DFT results

- Y₃Si (Pm3̄m, no. 221): LDA density of states N(E) averaged over approximately EF ± 0.2 eV 1.139 states/eV per atom, ⟨vF⟩ 3.488 10⁵ m/s
- Ta3ZrVN5 (P3m1): HSE06 density of states N(E) averaged over approximately EF ± 0.2 eV 0.156 states/eV per atom
- PdIn₂ (I4/mcm, no. 140), biaxially strained by -1.6% in the (100) plane: r²SCAN+rVV10+SOC density of states N(E) averaged over approximately EF ± 0.2 eV 0.365 states/eV per atom
- ScIr₃ (Pm3̄m, no. 221), lattice parameters set to TiIr₃ values: PBEsol density of states N(E) averaged over approximately EF ± 0.2 eV 0.955 states/eV per atom, ⟨vF⟩ 4.295 10⁵ m/s
- AgSn (Pmma, no. 51): SCAN density of states N(E) averaged over approximately EF ± 0.2 eV 0.300 states/eV per atom, ⟨vF⟩ 11.37 10⁵ m/s
- EuMn₂Sb₂ (P3̄m1, no. 164): PBEsol (remark: not the ground state) density of states N(E) averaged over approximately EF ± 0.2 eV 1.483 states/eV per atom, spin polarization P close to the Fermi level -4.67 %, maximum site-projected spin moment 6.733 Bohr magnetons
- Sc3C2 (R-3m): WC density of states N(E) averaged over approximately EF ± 0.2 eV 0.350 states/eV per atom
- Fe3Al (Fm-3m): HSE06 density of states N(E) averaged over approximately EF ± 0.2 eV 0.531 states/eV per atom, spin polarization P close to the Fermi level -57.17 %, maximum site-projected spin moment 3.115 Bohr magnetons; vs expt.: ordered moment = 1.46 μB (for Fe, Fe II site, average)
- MgPtP (P6̄m2, no. 187): LDA density of states N(E) averaged over approximately EF ± 0.2 eV 0.321 states/eV per atom, ⟨vF⟩ 8.808 10⁵ m/s
- LuTe (lutetium monotelluride) (P6̄m2, no. 187): PBEsol density of states N(E) averaged over approximately EF ± 0.2 eV 0.988 states/eV per atom, ⟨vF⟩ 3.795 10⁵ m/s, Voigt–Reuss–Hill shear modulus 42.95 GPa, polycrystalline Young's modulus (Hill) 106.9 GPa, second-order elastic constant C11 101.9 GPa, second-order elastic constant C12 43.53 GPa
- TiCoGe (P-62m), +2.4% biaxial strain in the (0001) plane: PBEsol (remark: doubtful: the average over energy may be far from the value at the Fermi level itself, and can even change the other way) density of states N(E) averaged over approximately EF ± 0.2 eV 0.833 states/eV per atom
- ZrAgPdAu (Pmmm): vdW-DF-cx density of states N(E) averaged over approximately EF ± 0.2 eV 0.744 states/eV per atom, ⟨vF⟩ 4.298 10⁵ m/s